Calculations on the band of the symmetric Ir-C stretch of CH bonded to two C and Ir (mixed with the skeletal bend at CH bonded to two C and Ir; one mode per cell) at the reacting site after the step O-H* + Ir(EtCp)(cod) → O-Ir(cod)* + EtCpH (cod = 1,5-cyclooctadiene) on low-cristobalite SiO2(101) (single-silanol coverage: 4.9 nm⁻²) (lateral cell size 1.6 nm²) with rev-vdW-DF2 (remark: the product may have lower forms) yield a mean length of the stretching bonds of 2.086 Å.

Calculations on an O vacancy near the interface of SiO2 on the polar faces of Al0.25Ga0.75N (3.0 Å into the amorphous SiO2 from interface 1, the metal face, (0001), of Al0.25Ga0.75N against SiO2, total charge 0, reaction: Si-Si + H2 → Si-H + H-Si) with r2SCAN+rVV10 + transition-state theory with a kT/h prefactor (remark: one path at one site in one model; not checked against measurements) yield a log10 of the zero-point-corrected forward rate per second (at 125 °C) of 6.9, a log10 of the zero-point-corrected forward rate per second (at 400 °C) of 9.6, a log10 of the zero-point-corrected reverse rate per second (at 125 °C) of -9.0 and a log10 of the zero-point-corrected reverse rate per second (at 400 °C) of 0.2.

Calculations on the reaction H2O(g) → OH* + H* (dissociative adsorption; OH goes to the Ga atom and H to the As atom) at the two atoms of one dimer (bare Ga and bare As) on clean GaAs(001)-c(4×4)α (the dimer is the middle one of its block, 1.28 nm² cell) with transition-state theory on HSE06-D3(BJ)//r2SCAN+rVV10 (remark: r2SCAN+rVV10 missed its lab check on barriers) yield a log10 of the rate of crossing the barrier in s⁻¹ (from the gas at 1 Torr, per free site, 400 °C) of -2.7, a log10 of the rate of crossing the barrier in s⁻¹ (from the gas at 1 Torr, per free site, 550 °C) of -1.7, a log10 of the rate of crossing the barrier in s⁻¹ (from the gas at 1 Torr, per free site, 700 °C) of -1.0, a log10 of the rate constant of crossing the barrier in s⁻¹ (from the adsorbed state, 400 °C) of 2.5, a log10 of the rate constant of crossing the barrier in s⁻¹ (from the adsorbed state, 550 °C) of 4.2 and a log10 of the rate constant of crossing the barrier in s⁻¹ (from the adsorbed state, 700 °C) of 5.4.

With r²SCAN, we obtain for a native silicon interstitial neighboring a substitutional aluminum dopant in diamond cubic Si (net spin moment: 1 μB for charge +2, 0 μB for charge +1) (remark: it has rearranged away from the named sites; one charge would lose its carrier to a band; such barriers missed their lab check, and real ones can be far lower) a classical capture barrier from the configuration-coordinate curves (hole capture at charge +1) of 0.03 eV and a Marcus capture barrier (hole capture at charge +1) of 0.03 eV.

With HSE06, we obtain for a vacant oxygen site neighboring a hafnium atom occupying an aluminum lattice site in alpha-Al2O3 (R-3c, no. 167) (lowest-energy structure taken separately for each charge) (remark: the spin is unsure; the supercell may bias an open shell's anisotropy; not checked against measurements) a slope of the formation energy with tensile biaxial strain in the (001) plane (charge -1, Fermi level at the valence band top) of -343 meV/%, a slope of the formation energy with tensile strain under uniaxial stress along [100] (charge -1, Fermi level at the valence band top, minimum over orientations) of -161 meV/% and a slope of the formation energy with tensile strain under uniaxial stress along [100] (charge -1, Fermi level at the valence band top, maximum over orientations) of -69 meV/%.

With r2SCAN on HSE06 geometries, we obtain for a hafnium atom occupying a silicon lattice site neighboring a hafnium atom occupying a silicon lattice site in β-Si3N4 (charge -1, spin 1/2, about C1 symmetry, nucleus: N with 2 Si at 1.67 to 1.68 Å and 1 Hf at 2.02 Å, 2.02 Å from the atom with the most spin) a quadrupole coupling eQVzz/h of ¹⁴N of 1.40 MHz and a net spin on the atom (in its Voronoi cell) of 0.058 electrons.

With HSE06 ΔSCF on r2SCAN geometries, we obtain for a fluorine atom occupying a nitrogen lattice site neighboring a beryllium atom occupying a gallium lattice site in α-GaN (charge +1, atom: F with 3 Ga at 2.10 to 2.15 Å and 1 Be at 2.60 Å, part of the defect) (remark: such values missed their lab check, which had only other elements) a core-level F 1s binding-energy shift (relative to F on N's site at charge +2) of -0.59 eV.

With harmonic transition-state theory on RPBE//rev-vdW-DF2, we obtain for the reaction H2* → 2 H* on Si-terminated C54-TiSi2(111) precovered with 10.3 Cl per nm² (simulation cell of 1.36 nm² in the surface plane) (remark: the surface itself rearranges; the layer rearranges into a lower form than its reference; an adsorbed state may be short-lived; the layer has a lower arrangement that the search missed; the barrier may be far too high, as the path may not begin at the reactant's lowest pose; counts from the reactant's rearranged layer; the top may be too high, as its layer is in a higher form than the reactant's; may include a further rebuilding of the surface) a log10 of the forward rate constant in s⁻¹ (200 °C) of 3.5, a log10 of the forward rate constant in s⁻¹ (300 °C) of 4.6 and a log10 of the forward rate constant in s⁻¹ (400 °C) of 5.3.

With r2SCAN+rVV10, we obtain for N-covered NiAl(110) at a coverage of 17.3 N atoms/nm², starting from the clean surface (lateral cell area of 0.92 nm²) (remark: a rebuilt layer, which a real surface needn't reach; r2SCAN+rVV10's magnetism here may be an artefact) a mean Bader charge before the modification (lifted surface Al bonded to 3 N of the added atoms) of 1.61 e and a mean length of the intact back bonds to Ni before the modification (lifted surface Al bonded to 3 N of the added atoms) of 2.458 Å.

With B3LYP-D4/C-PCM, we obtain for the first TS of aqueous In-O scission in In(OH)2(H2O)-OIn(OH)2(H2O) (In2O3 cluster model) by H2O2, its O-O bond preserved (3 further explicit waters, etchant at 1 mol/L, a path on which the metal first binds the new group; at this point: In-O forms and H transfer) a In-O distance (bond to the leaving group) of 2.184 Å, a magnitude of the imaginary frequency of 594 cm-1, a In-O distance (forming bond) of 2.362 Å and an angle between the forming bond and the bond to the leaving group of 77 degrees.

With HSE06 ΔSCF on r2SCAN+rVV10 geometries, we obtain for a Cl atom (bonded to Al, and to Hf of the surface; one of 2 alike) of intact adsorbed AlCl3 on bare m-HfO2(-111) surface (surface concentration Γ = 0.76 nm⁻²) (remark: its lab check passed, but had no case like this) a core-level Cl 2p3/2 binding energy (from the vacuum level of the adsorbate-free surface, calibrated to one measured line) of 204.55 eV.

With r²SCAN, we obtain for an O atom (bonded to 3 Ga; 2.51 Å from the defect) at an O vacancy with one H 2.8 Å away (charge -1; as H on metal; the missing O was bonded to 2 Ga and 1 Zn; the metals nearest to the vacant site are Ga at 1.5 Å, Ga at 1.5 Å, Zn at 2.6 Å, Ga at 3.5 Å and Zn at 3.5 Å) in amorphous Ga-Zn mixed oxide with a molar Ga-to-Zn ratio of 2:1 (remark: such values missed their lab check; a learned potential made the glass; metals trap two of the electrons) a quadrupole coupling C_Q of ¹⁷O of 4.85 MHz and a field-gradient asymmetry η of 0.25.

With optB88-vdW on rev-vdW-DF2 geometries, we obtain for an ordered monolayer of the alcohol C8H18O (R-OH → RO* + H*, R = octyl, H* on a surface anion) on bare AlN(10-10) (3.24 molecules per nm², 1 per cell) (remark: not checked against measurements) a reaction energy per molecule (from the uncoated surface and the gas, negative if favourable) of -4.08 eV.

With HSE06, we obtain for interstitial hydrogen neighboring a vacant germanium site in zinc-blende Si0.5Ge0.5 (ordered alloy, total magnetic moment 1 μB for q = 0 and 0 μB for q = -1) (remark: the same atoms are lower as another defect; the spin is unsure; such energies were too low in their lab check) a vertical emission energy if radiative (electron capture at charge 0) of 0.29 eV and a vertical photoionization energy (hole release from charge 0) of 0.80 eV.

Calculations on the short-circuited V/KNbO3/V heterostructure (tetragonal P4mm film, all layers (001)-oriented) (16 cation planes thick, ending in NbO2 below and KO above, bcc V strained to fit the film, abrupt single-domain model, polarized away from the top interface) with spin-polarized r2SCAN+rVV10 on geometries relaxed without spin (remark: the same calculation in HSE06 missed its lab check; the electrode is strained by up to 5.8%; sensitive to the k-mesh; carriers spilled into the film in r2SCAN+rVV10, so barriers and fields reflect a pinned band edge, not the interface) yield an electron barrier (interface that the polarization points away from) of -0.38 eV, an electron barrier (interface that the polarization points toward) of -0.23 eV, a hole barrier (interface that the polarization points away from) of 2.37 eV and a hole barrier (interface that the polarization points toward) of 2.21 eV.

With LAK on r2SCAN geometries, we obtain for an O atom (bonded to 2 In and 1 Ga; to 2 In and 2 Ga without the defect; 2.76 Å from the defect) at an O vacancy (charge 0; the missing O was bonded to 3 In and 1 Ga; nearest metals In at 1.6 Å, In at 2.0 Å, Ga at 2.4 Å, In at 2.4 Å and In at 3.7 Å) in amorphous In-Ga mixed oxide with a molar In-to-Ga ratio of 1:1 (remark: such values missed their lab check; a learned potential made the glass) a quadrupole coupling C_Q of ¹⁷O of 5.14 MHz.

Calculations on interstitial O in V2AlC (P63/mmc) (under 1 bar of O2, if no compound forms) with PBEsol on rescaled r2SCAN geometries (remark: not checked against measurements; beyond the dilute limit, so only a formal value) yield a log10 of the solubility in O atoms per host atom (100 °C) of 37.2, a log10 of the solubility in O atoms per host atom (400 °C) of 18.2 and a log10 of the solubility in O atoms per host atom (800 °C) of 9.5.

With optB88-vdW//rev-vdW-DF2, we obtain for adsorbed cyclo[C(CHC)CHCHCHCH] on the Al-terminated Ni2Al3(10-11) surface (remark: the same calculation in rev-vdW-DF2 missed its lab check) a formation energy (against CH4(g) and H2(g)) of 6.59 eV.

Calculations on h-BN-like ZnO with 8.33% Ca substitution on the cation sublattice, layers constrained to be planar (0% biaxial strain relative to the wurtzite phase's (0001) plane, one Zn44Ca4O48 SQS cell) with LDA (remark: not checked against measurements) yield an energy relative to the wurtzite film of 234.8 meV per formula unit.

With PBEsol on rescaled r2SCAN geometries, we obtain for a freestanding nanowire (growth direction [10-10], diameter 0.74 nm) of Al3Cu2 (P-3m1, no. 164) (wire stoichiometry Al13Cu8, 21 atoms in the 1D unit cell, temperature 300 K, axial current flow) (remark: not checked against measurements; partly reconstructed from the ideal cut) a ballistic conductance of 2.96 G₀, a ballistic conductance per cross-sectional area of 0.535 ×10¹⁵ S/m², a ratio to the bulk's ballistic conductance per area of 0.905 and a ratio to the bulk's conductivity (at the same constant relaxation time) of 0.438.

Calculations on the reaction chd* → cyclo[CH2CHCHCHCHCH]* + H* on Ru(0001) precovered with 0.6 cymene per nm² (1.59 nm² cell, chd: 1,3-cyclohexadiene, cymene: p-cymene) with optB88-vdW//rev-vdW-DF2 (remark: the same calculation in rev-vdW-DF2 missed its lab check on clean surfaces' barriers; the clean surface's cell may differ in width) yield an energy of the transition state less that on the clean surface, both relative to the gas of 0.21 eV.

Calculations on an O atom (bonded to 2 Ga and 1 Zn at 1.85 to 1.94 Å) in amorphous indium gallium zinc oxide with an atomic ratio of In:Ga:Zn = 1:3:6 (pristine, quenched model 5) with HSE06 on r2SCAN geometries (remark: such values missed their lab check; a learned potential made the glass) yield a quadrupole coupling C_Q of ¹⁷O of -3.90 MHz.

Calculations on a shorted capacitor of wurtzite Al0.86B0.14N (0001) between Ta(111) electrodes (8 cation planes thick, ordered alloy with zigzag chains of the rarer cation, bcc Ta strained to fit the film, single domain) with LDA on r2SCAN+rVV10 geometries (remark: not checked against measurements; an electrode reconstructed; an interface reacted) yield an out-of-plane electric field in the film (negative if it opposes the polarization) of -2.1 MV/cm.

With r2SCAN molecular dynamics, we obtain for the recoil ejection of MoBr from the surface of clean Mo(110) surface after addition of 1.2 Br/nm² (MoBr incl. shared ligands, outward surface-normal recoil of 9.467 eV (one trajectory), 10 Mo-Mo and 2 Br-Mo surface bonds, Mo 2.09 Å below the top atom, 0.84 nm² cell, 0 K) a rise of the MoBr (at 172.03 fs) of 3.52 Å, a rise of the MoBr (at 232.03 fs) of 4.03 Å and a rise of the MoBr (at 316.03 fs) of 4.50 Å.